According to HSE06 ΔSCF on r²SCAN+rVV10 geometries, a C atom (in CHO2; bonded to H and 2 O) of reacted HCOOH (split into CHO2 (on Zn) and H (on O)) on clean wurtzite ZnO(10-10) (coverage 0.75 per nm²) (remark: not checked against measurements; other products may be lower; less sure, as electrons probably drifted into a level that the hole pulls down) has a shift in carbon 1s binding energy from that of carbon bonded to H and 2 O in HCOOH vapour of -1.97 eV.

According to r²SCAN ΔSCF on r²SCAN+rVV10 geometries, a C atom (in a molecule with no bond to the surface; bonded to 3 H and N; one of 4 alike) of intact adsorbed SiMe2(NMe2)2 on amorphous Si3N4 with 4.3 NH2 and 4.3 NH per nm² (coverage 0.86 per nm²) (remark: not checked against measurements; one small patch, and a learned potential made the glass; the surface is metastable, as it has a lower form) has a ΔEb(C 1s) vs. C bound to 3 H and one N in gaseous (CH3)2Si[N(CH3)2]2 of -1.01 eV, an initial-state C 1s binding-energy shift vs. C bound to 3 H and N in gas-phase bis(dimethylamino)dimethylsilane of 0.09 eV and a final-state term of the C 1s CLS vs C bonded to 3 H and N in SiMe2(NMe2)2(g) of -1.10 eV.

According to r²SCAN ΔSCF on r²SCAN+rVV10 geometries, a C atom (in C2H6OSSb; bonded to 3 H and C) of the adsorbed product of the step O-Sb(OEt)2* + H2S → O-Sb(OEt)(SH)* + EtOH (earlier: Sb(OEt)3 binds at O-H and loses OEt as EtOH) on (101) face of alpha-cristobalite SiO2 carrying 4.9 hydroxyls per square nanometre as single silanols (coverage 0.61 per nm²) (remark: not checked against measurements; the product may have lower forms; less sure, as electrons probably drifted into a level that the hole pulls down) has a core-level C 1s binding-energy shift (relative to C bonded to 3 H and C in gaseous Sb(OEt)3) of -0.13 eV and a final-state (screening) part of the C 1s shift (relative to C bonded to 3 H and C in gaseous Sb(OEt)3) of -0.64 eV.

At the HSE06 ΔSCF on r²SCAN+rVV10 geometries level, a C atom (in C8H21N2Si; bonded to N and 3 C; one of 2 alike) of reacted SiH2(NHtBu)2 (split into C8H21N2Si (on Cu and O) and OH (with O from the slab, with no bond to the surface)) on bare Cu2O(111) (coverage 0.81 per nm²) (remark: not checked against measurements; another termination may be more stable; the surface is metastable, as it has a lower form; includes a rearrangement of the slab; other products may be lower) shows a core-level C 1s binding-energy shift (relative to C bonded to N and 3 C in gaseous SiH2(NHtBu)2) of 0.27 eV.

At the r²SCAN ΔSCF on HSE06 geometries level, a C atom (bonded to 1 H at 1.09 Å and 3 Si at 1.85 to 1.88 Å; bonded to the added H; 2.2 Å into the 4H-SiC from the interface) at a Si vacancy with added 2 H (charge -1; spin moment 1 μB; 2.1 Å into the 4H-SiC from the interface) in a stack of SiO2/4H-SiC(11-20) (remark: atoms' shifts narrowly missed their lab check; one small model of the interface; the mean of any spin-split line) shows a C 1s core-level shift (CLS) referenced to the same atom in the defect-free cell of -0.59 eV.

According to PBEsol ΔSCF on r²SCAN+rVV10 geometries, a C atom (in C5H3F6O2; bonded to 3 F and C; one of 2 alike) of reacted hexafluoroacetylacetone (enol) (turned into C5H3F6O2 (with H from the slab, on Si)) on Si0.5Ge0.5(100)-(2×1), with one H on each dimer atom (coverage 0.82 per nm²) (remark: not checked against measurements; one random arrangement of the alloy; other products may be lower) has a carbon 1s core-level shift relative to C bonded to 3 F and C in hexafluoroacetylacetone vapour, averaged over 2 such atoms of -1.93 eV.

At the PBEsol ΔSCF on r²SCAN+rVV10 geometries level, a C atom (in C2H6N; bonded to 3 H and N; one of 2 alike) of the adsorbed product of the step Zr(NMe2)4 → Zr(NMe2)3* + NMe2* on clean TiN(100) slab (coverage 0.86 per nm²) (remark: not checked against measurements; the program warned about the relaxation's electronic state; the product may have lower forms; the hole is probably overscreened in this small cell) shows a core-level C 1s binding-energy shift (relative to C bonded to 3 H and N in gaseous Zr(NMe2)4, a mean over 8 such atoms, after adding the adsorbate-free surface's work function) of -1.97 eV.

At the PBEsol ΔSCF on r²SCAN+rVV10 geometries level, a C atom (in CH3; bonded to 3 H, and to Si of the surface) of reacted AlMe3 (split into C2H6AlBr (with Br from the slab, with no bond to the surface) and CH3 (on Si)) on bromine-passivated Si(100)-2×1 surface with a single Br on every dimer atom (coverage 0.85 per nm²) (remark: not checked against measurements; other products may be lower) shows a shift in C 1s binding energy from that of C bonded to 3 H and Al in gaseous trimethylaluminum (TMA) of -0.56 eV.

At the r²SCAN ΔSCF level, the complex formed by a carbon vacancy defect and a magnesium atom occupying a silicon lattice site (VC–MgSi) in 4H-silicon carbide (4H polytype, charge 0, on the C site with 4 Si at 1.88 to 1.90 Å and the Si site with 4 C at 1.88 to 1.89 Å, atom: C with 3 Si at 1.81 to 1.83 Å and 1 Mg at 2.08 Å, 2.1 Å from the defect) (remark: such values missed their lab check) shows a C 1s binding energy shift with respect to the corresponding site in the pristine bulk of -1.24 eV, a C 1s XPS chemical shift vs. the mean of all carbon sites in the defect-free crystal of -1.26 eV, a C 1s BE shift due to initial-state effects, relative to the same lattice site in the pristine bulk of -1.17 eV and a screening contribution to the C 1s binding-energy shift with respect to the corresponding site in the pristine crystal of -0.07 eV.

According to HSE06 ΔSCF on r²SCAN+rVV10 geometries, a C atom (in C4H13N2OSn; bonded to 3 H and N; C-N 1.48 Å; one of 2 alike) of the adsorbed product of the step O-Sn(NMe2)3* + H2O → O-Sn(NMe2)2(OH)* + HNMe2 (earlier: Sn(NMe2)4 binds at O-H and loses NMe2 as HNMe2) on amorphous InGaZnO4 with 6.9 OH per nm² (coverage 0.86 per nm²) (remark: not checked against measurements; one small patch, and a learned potential made the glass; the surface is metastable, as it has a lower form; the product may have lower forms) has a carbon 1s binding energy minus that of carbon bonded to 3 hydrogen atoms and one nitrogen atom in gaseous Sn(NMe2)4 of -0.80 eV.

According to RPBE ΔSCF on r²SCAN+rVV10 geometries, a C atom (in CO; bonded to O, and to 3 Cu of the surface) of the adsorbed product of the step CCTBA → CO* + C11H10Co2O5* (CCTBA dissociates at its Co-C bond) on bare Cu(111) (coverage 1.14 per nm²) (remark: not checked against measurements; the product may have lower forms) has a core-level C 1s binding-energy shift (relative to C bonded to O and Co in gaseous CCTBA, a mean over 6 such atoms, after adding the adsorbate-free surface's work function) of -2.77 eV.

At the HSE06 ΔSCF on r²SCAN+rVV10 geometries level, a C atom (in C4H8O; bonded to 2 H and 2 C; one of 2 alike) of reacted butanal (turned into C4H9O2 (with OH from the slab, on Ti)) on hydroxylated anatase TiO2(001) at a terminal OH coverage of 4.7 nm⁻² (coverage 0.78 per nm²) (remark: not checked against measurements; the real surface's full reconstruction is left out; other products may be lower) shows a core-level C 1s binding-energy shift (relative to C bonded to 2 H and 2 C in gaseous butanal, a mean over 2 such atoms) of -0.97 eV.